DFT results

## GaAu7 in Fm-3m, cubic
r2SCAN results
mean density of states in a window of roughly ±0.2 eV centred on E_F: 0.301 states/eV per atom

## ScNiAl in P-62m
PBEsol results
mean density of states in a window of roughly ±0.2 eV centred on E_F: 0.804 states/eV per atom

## Cd3Pt4Li in I4/mmm, on the lattice of Cd3Pt4In
r2SCAN+SOC results
mean density of states in a window of roughly ±0.2 eV centred on E_F: 0.301 states/eV per atom

## Zn3Cu2Sc3 in P-62m, hexagonal, using the Sc3Pd2Zn3 cell parameters
rev-vdW-DF2 results
mean density of states in a window of roughly ±0.2 eV centred on E_F: 0.915 states/eV per atom